Computed values

compound & symmetry & functional & D(E$_{F}$) [per eV per atom] \\
\hline
Ca$_{2}$MgIn$_{6}$ & P6/mmm, hexagonal & r2SCAN & 0.40 \\
MgPt2 & C2/m & r2SCAN & 0.52 \\
RbBa$_{2}$OsO$_{6}$ & P2$_{1}$/c, monoclinic & r2SCAN & 0.22 \\
Dy5Ge3C & P63/mcm & r2SCAN & 0.73 \\